[r2SCAN molecular dynamics] Si0.5Ge0.5(100)-(2×1), with one H on each dimer atom, then modified (added O: 1.6 per nm²), recoil ejection of SiHO from the surface, kick along the outward normal to the group SiHO as a whole with ligands that it shared with its neighbours, which has 2 Si-Ge and 1 O-Si bonds to the surface and whose Si lies 1.36 Å below the highest atom, 1.22 nm² cell at 0 K, one trajectory after a recoil of 10.34 eV: magnetic moment summed over the atomic spheres of the SiHO at 8.19 fs = 0.00 μB, magnetic moment summed over the atomic spheres of the SiHO at 17.11 fs = 0.00 μB, magnetic moment summed over the atomic spheres of the SiHO at 29.11 fs = 0.00 μB, magnetic moment summed over the atomic spheres of the SiHO at 42.61 fs = 0.05 μB, magnetic moment summed over the atomic spheres of the SiHO at 57.61 fs = 0.14 μB, magnetic moment summed over the atomic spheres of the SiHO at 74.11 fs = 0.32 μB